| Compound | Space group | Method | HSE06 IIR of the most intense line [km/mol per formula unit] | Total IR intensity per unit volume (HSE06) [km/mol per Å³] | HSE06 IR intensity ratio I_max/ΣI [%] | Maximum phonon frequency ω_max at Γ (HSE06, no NAC) [1/cm] |
|---|---|---|---|---|---|---|
| Rb2TiO3 | Cmce | HSE06 | 1127 | 30.39 | 31 | 868 |
| Na2NiTiO4 | P2/c | HSE06 | 865 | 71.34 | 15 | 669 |
| In7Sb3Te6 | F222 | HSE06 | 304 | 3.67 | 14 | 190 |